Compound, Symmetry, Case, Theory, Mean atomic volume [A^3/atom]
MgBe3Se4, P-43m, +1.5% isotropic strain within the (001) plane, GFN1-xTB (tight binding), 19